Simulation summary

[r²SCAN] MgO (space group Fm-3m), (Na_Mg–Sc_Mg) defect complex, charge 0: ⟨q_Bader⟩ over 2 O atoms at 1.6 Å from the defect centre = -1.58 e, ⟨q_Bader⟩ over 4 O atoms at 2.6 Å from the defect centre = -1.64 e, ⟨q_Bader⟩ over 4 O atoms at 3.4 Å from the defect centre = -1.63 e, ⟨q_Bader⟩ over 3 Mg atoms at 3.9 Å from the defect centre = 1.67 e, Q_Mg (Bader, single atom at r = 4.4 Å from the defect centre) = 1.67 e
[r2SCAN with semicore states] amorphous In-Ga-Zn oxide (In:Ga:Zn = 2:1:3), O atom (bonded to 2 In and 2 Zn at 1.98 to 2.25 Å), defect-free, quenched sample 7 (remark: such values missed their lab check; a learned potential made the glass): nuclear quadrupole coupling constant C_Q of ¹⁷O = 2.38 MHz
[ωB97M-V/C-PCM//B3LYP-D4] H2PO4⁻-induced splitting of the Si–N bond of the water-solvated silicon nitride cluster Si(NHSiH3)(OH)2-NHSiH3, 3 further explicit waters, etchant at 1 mol/L, an alternative to the lowest path found, associative path (remark: this method missed its lab check; ωB97M-V's Si-N barriers are far below those from measured etch rates): ΔG‡(25 °C, largest rise from reactants or any earlier minimum) = 59.5 kJ/mol
[r2SCAN with HSE06 band edges + a polaron self-interaction correction] normal spinel MgAl2O4, point defect Sr_Al (remark: the host's gap may be too narrow; this method missed its lab check): (0/-) CTL above the VBM = 1.87 eV, (0/-) CTL below the CBM = 5.31 eV
[HSE06 ΔSCF] amorphous ZrO2/amorphous Al2O3 heterostructure, O atom (bonded to 3 Zr at 1.99 to 2.24 Å; 2.4 Å from the defect's centre; 0.7 Å into the amorphous ZrO2 from the interface) at an O vacancy (charge -1; spin moment 1 μB; 1.9 Å into the amorphous ZrO2 from the interface) in a stack (remark: atoms' shifts narrowly missed their lab check; one small model of the interface; the mean of any spin-split line): change in the same atom's O 1s binding energy on introducing the defect = -0.10 eV
[HSE06 on r2SCAN geometries] amorphous In-Ga-Zn oxide (In:Ga:Zn = 3:2:1), Ga atom (neighbours O at 1.87, 1.90, 1.93, 1.97 and 1.98 Å; nearest metal In at 2.98 Å; 2.38 Å from the defect) at interstitial H (charge +1; as a hydroxyl; nearest metals Ga at 2.4 Å, In at 2.6 Å, Ga at 2.7 Å, Ga at 3.1 Å and Ga at 3.2 Å) (remark: such values missed their lab check; a learned potential made the glass; includes a lasting rearrangement of the glass; the sign means little, as η is near 1): ⁷¹Ga quadrupolar coupling constant C_Q = 13.9 MHz, electric field gradient asymmetry parameter = 0.95
[r²SCAN] Hf (space group P63/mmc), C diffusing interstitially, at the highest saddle for diffusion in three dimensions, C next to 5 Hf: closest C-Hf contact = 2.08 Å, d(C–nearest ideal Hf site) = 1.68 Å, C jump distance = 1.88 Å
[HSE06 ΔSCF on r2SCAN+rVV10 geometries] amorphous HfO2 with a surface fluorine density of 6.7 nm⁻², O atom (bonded to C, and to Hf of the surface; accepting an H bond from O) of intact adsorbed acetylacetone (enol), coverage 0.84 per nm² (remark: its lab check passed, but had no case like this; one small patch, and a learned potential made the glass; the surface is metastable, as it has a lower form): binding energy Eb of the oxygen 1s level with respect to the vacuum level of the surface without adsorbates (calibrated to one measured line) = 538.40 eV, O 1s binding energy shift relative to the substrate peak = 2.77 eV
[LAK with a full core hole on r2SCAN geometries] low-density amorphous InGaZnO4 (5.53 g/cm³), O atom (neighbours Zn at 1.88 Å (which has 3 O), Zn at 1.93 Å (4 O), In at 2.01 Å (4 O); 3.39 Å from the defect) at an O vacancy (charge +2; the missing O was bonded to 2 In and 1 Zn; nearest metals Zn at 2.8 Å, In at 2.9 Å, Zn at 3.2 Å, In at 3.3 Å and Ga at 3.6 Å) (remark: such values missed their lab check; a learned potential made the glass): O K-edge absorption onset shift relative to the same atom without the defect = -0.15 eV, centre-of-gravity shift of the O K-edge absorption spectrum with respect to the same atom in the defect-free cell = -0.08 eV
[r2SCAN+rVV10//rev-vdW-DF2] Mo(NH)(PF3)4* dissociation to Mo(PF3)4* + NH* on β-Mo2N(001) (Mo/N termination) (remark: this method puts whole depositions too far uphill; a bond is so stretched that an adsorbate may be little more than its pieces): ΔEr (each adsorbed species calculated separately) = -0.12 eV
[r²SCAN] amorphous In-Ga-Zn oxide (In:Ga:Zn = 3:1:1), O atom (bonded to 3 In; 2.65 Å from the defect) at an O vacancy with one H 2.7 Å away (charge -1; as H on metal; the missing O was bonded to 4 In; the metals nearest to the vacant site are In at 1.9 Å, In at 2.3 Å, In at 2.6 Å, In at 2.7 Å and In at 2.8 Å) (remark: such values missed their lab check; a learned potential made the glass; it may ionize in a larger cell; metals trap two of the electrons, and in HSE06 such forms are almost never as stable as charge +1): nuclear quadrupole coupling constant C_Q of ¹⁷O = -5.66 MHz, electric field gradient asymmetry parameter = 0.76
[r²SCAN] amorphous In-Zn oxide (In:Zn = 1:3), O atom (bonded to 1 In and 3 Zn; to 2 In and 2 Zn without the defect; 2.03 Å from the defect) at an O vacancy with one H 3.5 Å away (charge -1; as H on metal; the missing O was bonded to 1 In and 3 Zn; the metals nearest to the vacant site are Zn at 1.5 Å, Zn at 2.0 Å, Zn at 2.1 Å, In at 2.1 Å and In at 3.5 Å) (remark: such values missed their lab check; a learned potential made the glass; it may ionize in a larger cell; metals trap two of the electrons, and in HSE06 such forms are almost never as stable as charge +1): nuclear quadrupole coupling constant C_Q of ¹⁷O = -0.79 MHz, electric field gradient asymmetry parameter = 0.86